The etch reaction CuCl(s) + HNMe2(g) → Cu(NMe2)(g) + HCl(g) of CuCl (bulk) (space group F-43m) was studied in RPBE//r2SCAN+rVV10 (remark: only r2SCAN+rVV10 has a lab check's verdict), where its total reaction energy per atom removed equals 2.72 eV.

The reaction Y* + 3 F* + 2 CH4(g) → YF(CH3)2(g) + 2 HF(g) at the added Y atom (originally bonded to 6 F) on (010) YF<sub>3</sub> with one additional YF<sub>3</sub> unit (1.66 nm² cell) was studied in HSE06-D3(BJ)//r2SCAN+rVV10 (remark: r2SCAN+rVV10 missed its lab check on which materials etch), where its total reaction energy per atom removed equals 8.60 eV.

The reaction Cu* + Br* + 2 NH3(g) → Cu vacancy + CuBr(NH3)2(g) at a top Cu atom (originally bonded to 3 Br) on CuBr(110) surface (1.78 nm² cell) was studied in HSE06-D3(BJ)//r2SCAN+rVV10 (remark: not checked against measurements; the whole slab distorted, so it may not be the real surface), where its total reaction energy per atom removed equals 1.04 eV.

The etch reaction GeO2(s) + 4 Hacac(g) → Ge(acac)4(g) + 2 H2O(g) of GeO<sub>2</sub> (bulk) (space group P42/mnm) was studied in RPBE//r2SCAN+rVV10 (remark: only r2SCAN+rVV10 has a lab check's verdict), where its total reaction energy per atom removed equals 1.70 eV.

The etch reaction PbF2(s) + 2 HNMe2(g) → Pb(NMe2)2(g) + 2 HF(g) of PbF<sub>2</sub> (bulk) (space group Fm-3m) was studied in rev-vdW-DF2//r2SCAN+rVV10 (remark: only r2SCAN+rVV10 has a lab check's verdict), where its total reaction energy per atom removed equals 3.94 eV.

The reaction Cr* + 3 HCOOH(g) → Cr vacancy holding 3 H + Cr(HCOO)3(g) at a top Cr atom (originally bonded to 5 O) on clean Cr<sub>2</sub>O<sub>3</sub>(01-12) slab (1.32 nm² cell) was studied in ωB97M-V//r2SCAN+rVV10 (remark: r2SCAN+rVV10 missed its lab check on which materials etch; the last uptake includes an O atom's return to its site), where its total reaction energy per atom removed equals -1.10 eV.

The reaction Ga* + 3 F* + 3 Htfac(g) → Ga vacancy + Ga(tfac)3(g) + 3 HF(g) (tfac = trifluoroacetylacetonate) at a top Ga atom (originally bonded to 3 F and 2 O) on (010) surface of fluorinated β-Ga<sub>2</sub>O<sub>3</sub>, 11.6 F atoms/nm² (1.37 nm² cell) was studied in rev-vdW-DF2//r2SCAN+rVV10 (remark: r2SCAN+rVV10 missed its lab check on which materials etch; the surface is metastable, as it has a lower form), where its total reaction energy per atom removed equals 2.97 eV.

Within RPBE//r2SCAN+rVV10, the reaction Sc* + 3 F* + N2H4(g) → Sc vacancy + ScF3(N2H4)(g) at a top Sc atom (originally bonded to 5 F) on fivefold-coordinated site on ScF<sub>3</sub>(100) (1.62 nm² cell) (remark: not checked against measurements; includes a rearrangement of the surface; the vacancy's form may be peculiar to r2SCAN+rVV10) is found to have a total reaction energy per atom removed of 3.45 eV.

Within RPBE//r2SCAN+rVV10, the reaction Y* + 3 F* + SiH4(g) → Y vacancy + YHF2(g) + SiH3F(g) at a top Y atom (originally bonded to 3 O and 3 F) on fluorinated bixbyite Y<sub>2</sub>O<sub>3</sub>(111), F areal density 3.1 × 10¹⁴ cm⁻² (1.94 nm² cell) (remark: r2SCAN+rVV10 missed its lab check on which materials etch) is found to have a total reaction energy per atom removed of 7.40 eV.

The reaction Hf* + 4 F* + 3 NH3(g) → Hf vacancy + HfF(NH2)3(g) + 3 HF(g) at a top Hf atom (originally bonded to 6 F; already out on the surface, 6.3 Å from its lattice site) on fluorine-terminated m-HfO<sub>2</sub>(-111) with a F surface density of 18.3 nm⁻² (in a rebuilt form of the surface, 1.31 nm² cell) was studied in ωB97M-V//r2SCAN+rVV10 (remark: r2SCAN+rVV10 missed its lab check on which materials etch; the surface has many rebuilt forms, and lower ones may exist; the surface is metastable, as it has a lower form), where its total reaction energy per atom removed equals 6.11 eV.

Within r2SCAN+rVV10, the etch reaction HfF4(s) + 2 CH3CN(g) → HfF4(CH3CN)2(g) of bulk HfF4 (space group C2/c) is found to have a total reaction energy per atom removed of 1.33 eV.

Within RPBE//r2SCAN+rVV10, the etch reaction LaF3(s) + 2 Hdmae(g) → LaF(dmae)2(g) + 2 HF(g) (dmae = 2-dimethylaminoethoxide) of LaF<sub>3</sub> (bulk) (space group P-3c1) (remark: only r2SCAN+rVV10 has a lab check's verdict) is found to have a total reaction energy per atom removed of 3.27 eV.

The reaction Sr* + 2 F* + HNMe2(g) → Sr vacancy + SrF(NMe2)(g) + HF(g) at a top Sr atom (originally bonded to 7 F) on SrF<sub>2</sub>(111) surface (1.29 nm² cell) was studied in ωB97M-V//r2SCAN+rVV10 (remark: r2SCAN+rVV10 missed its lab check on which materials etch), where its total reaction energy per atom removed equals 8.58 eV.

Within rev-vdW-DF2//r2SCAN+rVV10, the reaction Al* + 3 F* + 2 H2O(g) → AlF(OH)2(g) + 2 HF(g) at the added Al atom (originally bonded to 5 F) on (01-12) face of α-AlF<sub>3</sub> after addition of one AlF<sub>3</sub> formula unit (1.92 nm² cell) (remark: r2SCAN+rVV10 missed its lab check on which materials etch) is found to have a total reaction energy per atom removed of 3.76 eV.

Within RPBE//r2SCAN+rVV10, the reaction Sn* + 4 F* + HBr(g) → Sn vacancy + SnF3Br(g) + HF(g) at a top Sn atom (originally bonded to 5 O and 1 F) on fluorinated rutile SnO<sub>2</sub>(110) (9.3 F/nm²) (1.29 nm² cell) (remark: r2SCAN+rVV10 missed its lab check on which materials etch; sensitive to the slab's thickness) is found to have a total reaction energy per atom removed of 2.08 eV.

The reaction Hf* + 4 F* + 2 H(Me2amd)(g) → Hf vacancy + HfF2(Me2amd)2(g) + 2 HF(g) (Me2amd = N,N'-dimethylacetamidinate) at a top Hf atom (originally bonded to 6 F) on amorphous-phase HfF<sub>4</sub> (1.39 nm² cell) was studied in ωB97M-V//r2SCAN+rVV10 (remark: r2SCAN+rVV10 missed its lab check on which materials etch; one site of one small amorphous model), where its total reaction energy per atom removed equals 3.58 eV.

Within r2SCAN+rVV10, the reaction Al* + 3 F* + 2 CH3COOH(g) → Al vacancy + AlF(CH3COO)2(g) + 2 HF(g) at a top Al atom (originally bonded to 3 O and 3 F) on fluorinated α-Al<sub>2</sub>O<sub>3</sub>(0001) with 15.3 F/nm² (1.37 nm² cell) (remark: this method missed its lab check on which materials etch) is found to have a total reaction energy per atom removed of 4.41 eV.

The reaction La* + 3 Cl* + 2 NMe3(g) → La vacancy + LaCl3(NMe3)2(g) at a top La atom (originally bonded to 8 Cl) on LaCl<sub>3</sub>(10-10) surface (1.96 nm² cell) was studied in r2SCAN+rVV10 (remark: not checked against measurements), where its total reaction energy per atom removed equals 2.25 eV.

Within RPBE//r2SCAN+rVV10, the reaction Sn* + 4 F* + 2 NH3(g) → Sn vacancy + SnF4(NH3)2(g) at a top Sn atom (originally bonded to 6 F) on SnF<sub>4</sub>(001) surface (1.65 nm² cell) (remark: not checked against measurements) is found to have a total reaction energy per atom removed of -0.18 eV.

The etch reaction PdCl2(s) + THF(g) → PdCl2(THF)(g) of bulk PdCl2 (space group Pnnm) was studied in r2SCAN+rVV10, where its total reaction energy per atom removed equals 1.68 eV.

Within HSE06-D3(BJ)//r2SCAN+rVV10, the reaction Hf* + 4 Cl* + 2 Hacnac(g) → Hf vacancy + HfCl2(acnac)2(g) + 2 HCl(g) (acnac = 4-iminopent-2-en-2-olate) at a top Hf atom (originally bonded to 4 O and 3 Cl) on chlorinated (-111) facet of m-HfO<sub>2</sub> carrying 9.2 Cl per square nanometre (1.31 nm² cell) (remark: r2SCAN+rVV10 missed its lab check on which materials etch; includes the strain of a crowded layer; may include a rearrangement of the surface) is found to have a total reaction energy per atom removed of 1.26 eV.

The reaction Zn* + 2 F* + THF(g) → Zn vacancy + ZnF2(THF)(g) at a top Zn atom (originally bonded to 5 F) on ZnF<sub>2</sub>(110) surface (1.65 nm² cell) was studied in r2SCAN+rVV10 (remark: not checked against measurements), where its total reaction energy per atom removed equals 3.13 eV.

The reaction In* + 3 F* + CH3COOH(g) → In vacancy + InF2(CH3COO)(g) + HF(g) at a top In atom (originally bonded to 3 O and 3 F) on fluorinated bixbyite In<sub>2</sub>O<sub>3</sub>(111), F areal density 3.4 × 10¹⁴ cm⁻² (1.78 nm² cell) was studied in r2SCAN+rVV10 (remark: this method missed its lab check on which materials etch), where its total reaction energy per atom removed equals 5.94 eV.

Within RPBE//r2SCAN+rVV10, the etch reaction CaF2(s) + 2 HNMe2(g) → Ca(NMe2)2(g) + 2 HF(g) of CaF<sub>2</sub> (bulk) (space group Fm-3m) (remark: only r2SCAN+rVV10 has a lab check's verdict) is found to have a total reaction energy per atom removed of 6.55 eV.